| formula | symmetry | measured | method | remark | net spin moment [μB per atom] |
|---|---|---|---|---|---|
| Sn3Ti2O10 | P-42_1m, #113 | - | hybrid DFT (HSE06) | - | 0.0 |
| Al2(SeO4)3 | R-3 | - | DFT (r2SCAN) | - | 0.0 |
| Hg3Te2Cl2 | I213 | - | r2SCAN+rVV10 | - | 0.0 |
| SrMg2P2 | P-3m1 | - | r2SCAN+rVV10 | - | 0.0 |
| AlCuTeS | Cc, #9 | - | r2SCAN+rVV10 | - | 0.0 |
| Ni4Ti4Ge7 | I4/mmm, #139 | - | DFT (r2SCAN) | - | 0.0 |
| cubic manganese hexafluorozirconate | - | - | DFT (r2SCAN) | the magnetic order is undecided | 0.6 |
| ZnTlF3 | Pm-3m, #221 | - | DFT (r2SCAN) | - | 0.0 |
| OsNdI | P-3m1, #164 | - | vdW-DF-cx | 4f moments left out | 0.0 |
| orthorhombic diantimony triselenide | Pnma, #62 | - | r2SCAN+rVV10 | - | 0.0 |
| aluminium orthophosphate | P2_1, #4 | - | DFT (r2SCAN) | - | 0.0 |
| Nb6Mg3O11 | P-3m1, #164 | - | DFT (r2SCAN) | - | 0.0 |
| Al12Fe7 | P-1, #2 | - | DFT (r2SCAN) | - | 0.0 |
| LaCo4B | P6/mmm | saturation moment per atom 0.533 μB (CeCo4B type) | DFT (r2SCAN) | - | 0.7 |
| Bi4Au3Pr3 | I-43d, #220 | - | DFT (r2SCAN) | 4f moments left out | 0.0 |
| TiHf2C3 | Immm, #71 | - | DFT (r2SCAN) | - | 0.0 |
| MnTi2 | I4/mmm, #139 | - | DFT (r2SCAN) | - | 0.4 |
| WFeO4Cl | P4/nmm, #129 | - | HSE06+D3 | - | 0.0 |
| Pd2V8O15 | C2/c | - | DFT (r2SCAN) | - | 0.7 |
| LaTlS2 | R-3m, #166 | - | r2SCANh | - | 0.0 |
| Pb2TeSe | R-3m, #166 | - | DFT (r2SCAN) | - | 0.0 |
| CaBaSi | Pnma, #62 | - | r2SCAN+rVV10 | - | 0.0 |
| AlGa2AsSe3 | Cm, #8 | - | r2SCAN+rVV10 | - | 0.0 |
| Ge3Se2S | P3m1, #156 | - | r2SCAN+rVV10 | - | 0.0 |